Computed values

At the r2SCAN level, Cd6S2Se3Te (space group Pm) shows an E_form of -0.72 eV per atom.

According to MACE-MPA-0 (machine-learned potential), Mg1 Pb3 Se5 Sn1 (space group No. 160) has an E_form of -0.65 eV per atom.

At the SevenNet-l3i5 (machine-learned potential) level, AgMnS2 (space group R3m) shows an E_form of -0.35 eV per atom.

According to SevenNet-l3i5 (machine-learned potential), Pt1 S4 Te4 Zr3 (space group No. 10) (remark: doubtful: it includes the strain energy of another functional's geometry) has an E_form of -0.87 eV per atom.

At the r2SCAN+SOC level, Hf3 Ir6 Sc1 Y2 (space group No. 71) shows an E_form of -0.92 eV per atom.

According to PBEsol, Ga6 In1 Sb7 (space group No. 146) has an E_form of -0.11 eV per atom.

At the r2SCAN level, Co1 Ge1 Ni3 Pt2 Si5 (space group No. 25) shows an E_form of -0.36 eV per atom.

At the RPA@r2SCAN level, Au1 N2 Nb1 (space group No. 166) shows an E_form of -0.28 eV per atom.

At the r2SCAN level, Pd1 Pt1 Ru6 Si4 (space group No. 6) shows an E_form of -0.44 eV per atom.

At the r2SCAN level, V3Mo2 (space group R-3m) shows an E_form of -0.12 eV per atom.

As measured, NiAl (Pm-3m) has a formation enthalpy of -118 kJ/mol, or -0.611 eV/atom. According to r2SCAN, NiAl (space group R-3m) has an E_form of -0.42 eV per atom.

According to r2SCAN+D3(BJ)-ATM, SrZnSi2O6 (space group R-3) has an E_form of -2.70 eV per atom.